the gas-phase dissociation CF2ClI → CF2Cl + I was studied in PBE0-D3(BJ)//ωB97X-D3(BJ) (remark: not checked against measurements), where its bond dissociation energy at 0 K equals 2.00 eV.